First-principles data

At the r2SCAN+rVV10 level, NaMoTl2F6 in No. 225 shows a maximum atom-resolved spin moment of 1.963 μ_B.

According to r2SCAN+D3(BJ)-ATM, Rb2VF2Cl4 in No. 12 has a maximum atom-resolved spin moment of 0.798 μ_B.

According to mBEEF, HfMn4Al in No. 216 (remark: doubtful) has a maximum atom-resolved spin moment of 0.933 μ_B.

According to PBEsol, the (001) alpha-TeVO4 surface (12.1 Å film) has a maximum atom-resolved spin moment of 0.855 μ_B.